Task: estimate the PBEsol result for ScRhCuAu in Pmmm (at the lattice parameters of ScRhPtAu).
Answer: electrical resistivity at 300 K 10 μΩ cm

Task: estimate the PET-OMat-S (machine-learned potential) result for InHfSb in P4/nmm.
Answer: isotropic shear modulus μ (Hill approximation) 19.04 GPa, E_VRH 52.82 GPa, elastic stiffness constant C11 89.05 GPa, elastic stiffness constant C12 86.32 GPa, elastic stiffness constant C13 55.19 GPa and elastic stiffness constant C33 129.3 GPa

Task: estimate the LDA result for Mg3Hg2Se5 in R3m (at the lattice parameters of Cd3Hg2Se5).
Answer: theoretical electronic band gap 0.3 eV

Task: estimate the TASK result for Pb4SeTe3 in P4/mmm.
Answer: theoretical electronic band gap 1.3 eV

Q: What does r2SCAN give for LaZr3N4 in Cmmm?
A: The λep is 0.726 and the 300 K electron mean free path is 4.692 nm.

Q: What does PBEsol give for Zr3Zn in Pm-3n?
A: The bulk modulus B0 is 106 GPa.

Q: What does PET-OMAD-S (machine-learned potential) give for CaMgPd2Ga2 in P-3m1?
A: The bulk modulus B0 is 66 GPa.

Q: What does HSE06 give for K6OTe2 in Fm-3m?
A: The theoretical minimum direct band gap is 2.105 eV.

Q: What does HSE06 give for In3GaP3Sb in Pmm2 (remark: doubtful)?
A: The reciprocal of the direction-averaged inverse hole effective mass is 0.333 m₀.

Q: What does SevenNet-0 (machine-learned potential) give for RuNi2AgAl4 in P4/mmm (remark: without LO-TO splitting)?
A: The maximum zone-center phonon frequency (no LO-TO splitting) is 341 cm-1.

Q: What does vdW-DF-cx give for Sc3Ni2Zn in P4/mmm (remark: doubtful: it includes the strain energy of another functional's geometry)?
A: The ΔEf is -0.5 eV/atom.

Task: estimate the SCAN result for TiPdAu in I4mm (-1.5% biaxial strain in the (110) plane).
Answer: V/N 15 Å^3/atom

Q: What does HISS give for stannite-type Cu2ZnGeTe4 (uniaxially strained by -1.5% along [110])?
A: The theoretical electronic band gap is 0.7 eV.

Q: What does PBEsol give for Cu7Ga in Fm-3m?
A: The electrical resistivity at 300 K is 4 μΩ cm.

Task: estimate the WC result for AlTaO4 in Cmmm (remark: doubtful: it includes the strain energy of another functional's geometry).
Answer: ΔEf -3.0 eV/atom

Task: estimate the r2SCAN result for Nb4Pt in I4/m.
Answer: V/N 17 Å^3/atom

Q: What does PBEsol give for BeHg2Zn2S5 in R3m?
A: The average electron effective mass is 0.12 m₀.

Task: estimate the r2SCAN result for MgInBr2Cl in P4/mmm.
Answer: highest Γ-point phonon frequency of the simulation cell 320.1 cm-1

Task: estimate the PET-OMAD-S (machine-learned potential) result for CuAuCdSiTe4 in I-4.
Answer: isotropic shear modulus μ (Hill approximation) 16.94 GPa, E_VRH 45.92 GPa, highest Γ-point phonon frequency of the simulation cell 336.2 cm-1, mixing energy relative to Cu2CdSiTe4 and Au2CdSiTe4 in the I-42m structure -0.347 meV/atom, Poisson's ratio (Voigt–Reuss–Hill average) 0.355 and isotropic aggregate VP 3.392 km/s

Task: estimate the PBEsol result for La2Ti4Co3Ir in Amm2.
Answer: V/N 18 Å^3/atom

Task: estimate the r2SCAN result for CsZnAs in P4/nmm (remark: doubtful: two programs disagree under PBEsol).
Answer: c-axis lattice parameter 8.876 Å

Task: estimate the MACE-MPA-0+D3(BJ) (machine-learned potential) result for In2Ga2AlAs3P2 in Cm.
Answer: V/N 24 Å^3/atom

Q: What does rVV10 give for ZrTiSe4 in P2/m (+3% (100) biaxial strain)?
A: The frequency of the lowest Γ-point optical mode (negative values denote imaginary frequencies) is -73.42 cm-1.

Q: What does PBEsol give for AlVO4 in Cmcm (remark: doubtful)?
A: The average electron effective mass is 2.27 m₀.

Q: What does PBEsol give for Ti2Ni2Cu2InAl in P-4m2?
A: The frequency of the lowest Γ-point optical mode (negative values denote imaginary frequencies) is 63.09 cm-1, the basal-plane ρe-ph at 300 K is 34.73 μΩ cm, the phonon-limited electrical resistivity ρc at 300 K is 39.74 μΩ cm, the λep is 0.273 and the 300 K electron mean free path is 5.265 nm.

Q: What does r2SCAN give for In2Al2P3As in R3m (+3% biaxial strain in the (0001) plane, other dimensions held)?
A: The E_strain is 22.46 meV/atom and the average of the two in-plane principal stresses (tension taken as positive) is 4.745 GPa.

Q: What does r2SCAN give for Si4GeSn3 in P2 (+2.4% uniaxial strain along [001])?
A: The N(E) within ~0.2 eV of EF is 0.017 states/eV per atom, the E_strain is 3.897 meV/atom and the σ_uniaxial (tensile > 0) is 2.072 GPa.

Q: What does MVS give for Sr5MgSe6 in C2/m (remark: doubtful)?
A: The average electron effective mass is 0.41 m₀.

Q: What does PET-OMAD-S (machine-learned potential) give for TiAgZnGa in P4mm?
A: The elastic stiffness constant C44 is 60.11 GPa, the Poisson's ratio (Voigt–Reuss–Hill average) is 0.326, the isotropic aggregate VP is 4.554 km/s, the aggregate shear-wave velocity VS is 2.312 km/s and the θD from elastic constants is 310.9 K.

Q: What does GFN1-xTB (tight binding) give for GeSi4 in I-4m2 (P = 1 GPa)?
A: The V/N is 22 Å^3/atom.

Task: estimate the r²SCAN+rVV10 result for LaCuNiGe2 in I-4m2 (on the lattice of LaCuAuGe2).
Answer: theoretical electronic band gap 0.0 eV

Q: What does N12 give for K2PtS2 in Cmc21?
A: The ΔEf is -0.8 eV/atom.